{"formula": "hydroxylated anatase TiO2(001), with 4.7 terminal OH per nm²", "case": "recoil ejection of O from the surface, O atom 1.62 Å below the topmost atom, with 2 O-Ti bonds to the surface, 10.4 eV recoil along the outward surface normal, 1.28 nm² cell, 0 K, single trajectory", "xc": "r2SCAN molecular dynamics", "height gained by the oxygen atom after 4.92 fs [angstrom]": 0.54, "height gained by the oxygen atom after 10.56 fs [angstrom]": 1.07, "height gained by the oxygen atom after 16.55 fs [angstrom]": 1.51, "height gained by the oxygen atom after 25.43 fs [angstrom]": 2.00, "height gained by the oxygen atom after 37.43 fs [angstrom]": 2.51, "height gained by the oxygen atom after 52.43 fs [angstrom]": 3.00}